Simulation summary

compound; space group; system; method; remark; result
gaseous AlMe2(NSi2H6); -; name: (disilylamido)dimethylaluminium; binary-encounter-Bethe (BEB) theory on G0W0 levels//ωB97X-D3(BJ); this method missed its lab check; maximum total electron ionization cross section σ_max 20.4 Å²
Ti-substituted Pca2₁ Hf0.5Zr0.5O2, 12.5% of cation sites; -; (111) film at +2% biaxial strain, one quasi-random Hf14Zr14Ti4O64 cell, uniform polarization reversal with the polar and spacer layers swapping roles; r2SCAN+rVV10; not checked against measurements; "polarization switching barrier 31.7 meV per formula unit; energy of the switched state referenced to the as-built state, dopants staying on the same sites -2.0 meV per formula unit; half of the polarisation reversal 2P_s along the c-axis 39.4 μC/cm2; out-of-plane spontaneous polarization 22.5 μC/cm2"
ZrN (zirconium nitride); Fm-3m; in shear on (110) along [001], other stresses relaxed; DFT-r2SCAN; past the first instability in r2SCAN; "minimum Zr–N distance at maximum stress among atoms that are neighbors in the unstrained crystal 2.24 Å; maximum Zr–N bond length at peak stress (bonds as defined in the unstrained crystal) 2.44 Å"
the reaction cyclo[C(CHCH3)CHCHCHCH]* + O* → cyclo[C(CHCH2)CHCHCHCH]* + OH* on Rh(100); -; -; harmonic transition-state theory on rev-vdW-DF2; "this method missed its lab check on barriers; a lower path, on which other bonds change too, may exist"; "log10 of the forward reaction rate per site in s⁻¹ at unit coverages and 200 °C 3.1; log10 of the forward reaction rate per site in s⁻¹ at unit coverages and 300 °C 4.7; log10 of the forward reaction rate per site in s⁻¹ at unit coverages and 400 °C 5.9; log10(k_rev/s⁻¹) at 300 °C, per site at unit coverages 2.0"